We ran harmonic transition-state theory on RPBE//rev-vdW-DF2 on CH2CNC* + O* -> CHCNC* + OH* on Ru (10-15) and found that its log10 of the forward rate constant in s⁻¹ at 200 °C, per site at unit coverages is -8.5, its log10 of the forward rate constant in s⁻¹ at 300 °C, per site at unit coverages is -4.7, its log10 of the forward rate constant in s⁻¹ at 400 °C, per site at unit coverages is -2.0 and its 300 °C reverse rate constant per site at unit coverages, log10(k/s⁻¹) is 0.3.
We ran harmonic transition-state theory on r²SCAN+rVV10//rev-vdW-DF2 on the reaction cyclo[C(CHCH3)CHCHCHCHCH]* + O* → cyclo[C(CHCH2)CHCHCHCHCH]* + OH* on Mo(110) (remark: the same calculation in rev-vdW-DF2 missed its lab check on barriers) and found that its log10 of the forward rate constant in s⁻¹ at 200 °C, per site at unit coverages is 1.7, its log10 of the forward rate constant in s⁻¹ at 300 °C, per site at unit coverages is 3.7, its log10 of the forward rate constant in s⁻¹ at 400 °C, per site at unit coverages is 5.1 and its 300 °C reverse rate constant per site at unit coverages, log10(k/s⁻¹) is 7.5.